hybrid DFT (HSE06) predicts that Al3B2As5 (I-4m2) has a lattice constant a of 3.715 Å, a lattice constant c of 27.32 Å, a density of 4.203 g/cm³ and a mean distance to the nearest neighbour of 2.285 Å.